DFT results

Formula, Space group, Case, Method, Remark, Result
ordered CdS0.2Se0.2Te0.6, R3m, -, DFT (LDA), doubtful: it includes the strain energy of another functional's geometry, E_form -0.36 eV/atom
In2Tl2Al3Bi7 intermetallic, R3m, -, DFT (r2SCAN), -, density of states within about 0.4 eV of the Fermi energy 0.119 states/eV per atom
YTi2Co3 intermetallic, P4/mmm, lattice parameters set to YHf2Co3 values, EV93, doubtful, total magnetic moment per atom 0.33 μB/atom
Mn7S2Te5, R3m, -, DFT-PBEsol, -, density of states within about 0.4 eV of the Fermi energy 0.689 states/eV per atom; spin polarisation near the Fermi level -40.98 %; maximum spin magnetic moment on a single atom 4.276 μ_B
ordered TiTa0.5Nb0.5CoAl5, I4/mmm, -, GAM, -, density of states within about 0.4 eV of the Fermi energy 0.808 states/eV per atom
Cd2Zn3Ga3 intermetallic, R32, -, DFT-PBEsol, without LO-TO splitting, highest phonon wavenumber at q = 0 (without LO–TO splitting) 202 cm^-1
AgAs2AuK2Rb2, Pm, -, PET-MAD-S 1.6 (machine-learned potential), -, E_form -0.55 eV/atom
TiFe2Al, P4/mmm, -, DFT-PBEsol, -, lattice parameter a 4.039 Å; c-axis lattice parameter 2.916 Å; ρ_calc 6.512 g/cc; mean nearest-neighbour distance 2.491 Å
rhombohedral GaLaO3, -, under +1.8% shear between [0001] and [1-100], PET-MAD-S 1.6 (machine-learned potential), -, energy relative to the unstrained structure 0.786 meV per atom; tangential stress 1.214 GPa
Co7Ni2Cu intermetallic, P3m1, -, PBEsol+DMFT, -, maximum dynamically screened moment of a d shell in the paramagnetic state 0.753 μ_B; largest instantaneous d-electron local moment 1.605 μ_B; quasiparticle mass enhancement factor m*/m_b 2.099
beryllium zinc telluride Be4ZnTe5, I-4m2, -, DFT (r2SCAN), -, hole effective mass m_h* harmonically averaged over directions 0.310 m₀
Mg2AgAu3Cu10, Cm, -, PET-MAD-S 1.6 (machine-learned potential), -, G_Hill 25.17 GPa; Young's modulus (Voigt–Reuss–Hill average) 70.17 GPa; Poisson's ratio ν_H in the Hill approximation 0.394; polycrystalline longitudinal sound velocity 3.771 km/s; transverse sound velocity v_t of the polycrystalline aggregate 1.579 km/s; elastic Debye temperature θ_D 219.5 K
trirutile O6V2W, -, uniaxial [100] strain of -1.5%, PBEsol+DMFT, -, maximum dynamically screened moment of a d shell in the paramagnetic state 1.911 μ_B; largest instantaneous d-electron local moment 2.154 μ_B
C7H6FN3O4S2, P1, (001) in-plane biaxial strain of +2.4%, HSE06+BSE, -, binding energy E_b of the lowest-energy direct exciton 1.750 eV; E_opt (first bright exciton) 3.192 eV; BSE refractive index at 589 nm 1.852
Tl2PbMo2O8, R-3m, -, MACE-MPA-0 (machine-learned potential), -, elastic constant C11 31.49 GPa; elastic constant C12 39.12 GPa; elastic constant C13 18.08 GPa; elastic constant C33 45.06 GPa; elastic constant C44 -8.52 GPa
sodium lutetium chloride Na3LuCl6, R3, -, HLE17, -, calculated E_g^dir 7.160 eV